Calculated properties

When an In atom (bonded to 6 O; 3.54 Å from the defect) at an O vacancy holding two H (charge +2; as one H on metal and a hydroxyl; the missing O was bonded to 2 In and 1 Ga; nearest metals Ga at 1.8 Å, In at 2.3 Å, In at 2.9 Å, In at 3.7 Å and Ga at 3.7 Å) in amorphous oxide of In and Ga in the atomic ratio 1:1 is calculated with r2SCAN (remark: such values missed their lab check, which had only other elements; a learned potential made the glass), the ¹¹⁵In NQCC (C_Q) is 174 MHz and the electric-field-gradient (EFG) asymmetry η is 0.51.

When a Zn atom (bonded to 4 O at 1.92 to 2.09 Å) in amorphous oxide of Ga and Zn in the atomic ratio 1:2 (no defects, quench #5) is calculated with r2SCAN with semicore states (remark: such values missed their lab check; a learned potential made the glass), the ⁶⁷Zn quadrupolar coupling constant C_Q is 17.8 MHz.

When gas-phase ligand exchange between SiH3I and BH3 to form SiH4 and BH2I is calculated with PBE0-D3(BJ)//ωB97X-D3(BJ) (remark: not checked against measurements), the 298 K reaction enthalpy is -0.2 kJ mol⁻¹.

When the elementary step CH2CH* + * → CH2C* + H* on Ir(100) is calculated with harmonic transition-state theory on optB88-vdW//rev-vdW-DF2 (remark: the same calculation in rev-vdW-DF2 missed its lab check on barriers), the log10(k1/s⁻¹), forward step, T = 200 °C is 5.7, the log10(k1/s⁻¹), forward step, T = 300 °C is 7.1, the log10(k1/s⁻¹), forward step, T = 400 °C is 8.1 and the log10(k_rev/s⁻¹) at 300 °C, per site at unit coverages is 4.6.